DFT results

Within r2SCAN, Ca2LaPt2PdSn3 (Amm2) is found to have a volume per atom of 23 A^3/atom. Within PBEsol, CuOF (C2/m) (at the lattice parameters of AgOF) is found to have a magnetic moment per atom of 0.3 μ_B/atom. Ba4PtPd (C2/m) was studied in BEEF-vdW, where its N(E) within ~0.2 eV of EF equals 0.500 states/eV per atom. Within HSE06, NiPd5In4 (C2/m) is found to have a volume per atom of 19 A^3/atom. GdAgOSe (P4/nmm) was studied in MACE-MPA-0 (machine-learned potential), where its formation energy per atom equals -2.0 eV per atom. MnFe3 (Pmma) (+4.5% uniaxial strain along [100], other dimensions held) was studied in PBEsol, where its N(E) within ~0.2 eV of EF equals 1.120 states/eV per atom, its spin polarisation near the Fermi level equals 49.44 %, its maximum spin magnetic moment on a single atom equals 2.284 Bohr magnetons, its elastic strain energy equals 24.14 meV atom⁻¹ and its uniaxial stress (+ tensile, − compressive) equals 15.11 GPa. Cu7Ag2 (P-31m) was studied in HSE06 (remark: doubtful), where its N(E) within ~0.2 eV of EF equals 0.197 states/eV per atom. Within LDA, IrSnTe4 (P2/m) is found to have a Debye temperature from elastic wave velocities of 216.4 K.